Computed values

Calculations on the reaction Si3H8(g) → SiH(SiH3)2* + H* (dissociative adsorption) at the two atoms of one dimer (bare Si and bare Si) on otherwise H-covered Si(001)-2×1 (2.36 nm² cell) with HSE06-D3(BJ)//r²SCAN+rVV10 (remark: not checked against measurements) yield a precursor-state adsorption energy before reaction (negative = bound) of -0.89 eV and an E_rxn (product vs. separated reactants) of -2.91 eV.
With HSE06-D3(BJ)//r²SCAN+rVV10, we obtain for the reaction Al* + 3 F* + 2 NH3(g) → Al vacancy + AlF(NH2)2(g) + 2 HF(g) at a top Al atom (originally bonded to 5 F) on 5-coordinate surface site on α-AlF3(01-12) (1.92 nm² slab cell) (remark: r2SCAN+rVV10 missed its lab check on which materials etch) an overall reaction energy per removed atom of 6.99 eV.